DFT results

MS2 predicts that beta-PbF2 has an enthalpy of formation of -2.2 eV/atom. Experimentally, PbF2 (Fm-3m) has a formation enthalpy of -675.99 kJ/mol (β, 298.15 K).

vdW-DF-cx predicts that orthorhombic NiSi (Pnma) has an enthalpy of formation of -0.5 eV/atom. In the lab, NiSi (Pnma) shows a formation enthalpy of -85.9 kJ/mol, or -0.445 eV/atom.

optB88-vdW predicts that Yb2Ti2O7 (Fd-3m) has an enthalpy of formation of -3.3 eV/atom.

optB86b-vdW gives La3CuO2S3 (Pnma) an enthalpy of formation of -2.6 eV/atom.